Simulation summary

A (110) film of TaPt (~9 Å thick ({11-22} of the parent hexagonal lattice)) was studied in SOGGA, where its density of electronic states g(E) within roughly 0.2 eV on either side of the Fermi level equals 0.793 states/eV per atom.

Zr₂AuAg(110) surface (P4mm, no. 99) (slab thickness = 4.9 Å) was studied in r²SCAN, where its density of electronic states g(E) within roughly 0.2 eV on either side of the Fermi level equals 1.059 states/eV per atom.

Within HSE06, CaPd₂Sn(101̄0) surface (P6₃/mmc, no. 194) (slab thickness = 7.9 Å) is found to have a density of electronic states g(E) within roughly 0.2 eV on either side of the Fermi level of 0.360 states/eV per atom.

Within HSE06, Ti₅In(010) surface (Amm2, no. 38) (slab thickness = 4.4 Å) is found to have a density of electronic states g(E) within roughly 0.2 eV on either side of the Fermi level of 0.696 states/eV per atom.

NiAl₆ (R3̄, no. 148) was studied in HSE06, where its density of electronic states g(E) within roughly 0.2 eV on either side of the Fermi level equals 0.307 states/eV per atom.

Within TM, a (311) slab of Ag (metallic silver) (Fm3̄m, no. 225) (slab thickness = 4.9 Å) is found to have a density of electronic states g(E) within roughly 0.2 eV on either side of the Fermi level of 0.275 states/eV per atom.

Within r²SCAN, the (11-20) surface of Ba2MgAu (R3m) (9.5 Å film) is found to have a density of electronic states g(E) within roughly 0.2 eV on either side of the Fermi level of 0.870 states/eV per atom.

Within r²SCAN, SrNiSi₃(100) surface (I4mm, no. 107) (slab thickness = 6.2 Å) (remark: doubtful) is found to have a density of electronic states g(E) within roughly 0.2 eV on either side of the Fermi level of 0.541 states/eV per atom.